First-principles data

ZnWO4 in C2/c by rev-vdW-DF2 => direction-averaged hole mass m_h (harmonic mean) 1.291 m_0
rhombohedral Cs5AuAs2 in R-3m, no. 166 by GW (G0W0@HSE06) => computed minimum direct energy gap 2.132 eV
ilmenite-type ZnSnO3, -3% [0001] uniaxial strain by PBEsol+D3 => direction-averaged hole mass m_h (harmonic mean) 2.387 m_0, total energy per atom referenced to zero strain 4.931 meV/atom, uniaxial stress σ (positive in tension) -5.055 GPa
trigonal V3FeAl2C2 in P3m1, no. 156, +2% isotropic strain within the (0001) plane by DFT-PBEsol => N(E) within ~0.2 eV of E_F 0.526 states/eV per atom, spin polarization near the Fermi level -17.50 %, maximum local spin moment 1.424 Bohr magnetons, total energy per atom referenced to zero strain 9.117 meV/atom, average in-plane normal stress (+ tensile, − compressive) 6.333 GPa